{"compound": "Ti2MoAl", "space_group": "P4/mmm", "method": "r²SCAN", "field gradient Vzz (Ti) [×10²¹ V/m²]": 0.56, "field gradient's asymmetry (Ti)": 0.00, "quadrupole coupling size (Ti) [MHz]": 3.32, "highest NQR line (Ti) [MHz]": 0.712, "field gradient Vzz (Mo) [×10²¹ V/m²]": 6.00, "field gradient's asymmetry (Mo)": 0.00}
{"compound": "C16H20CuN14", "space_group": "P-1", "method": "r2SCAN+rVV10", "gap slope with pressure [meV/GPa]": -35.6, "calculated gap slope with log volume [eV]": 0.67, "calculated least direct gap slope with log volume [eV]": -0.06, "hydrostatic bulk modulus [GPa]": 18.7}